Calculated properties

When tantalum-site vanadium in M'-lutetium orthotantalate (1/4 substitution) is calculated with HSE06 hybrid DFT, the computed widest gap near the Fermi level is 3.883 eV and the computed gap between filled and empty levels is 3.883 eV.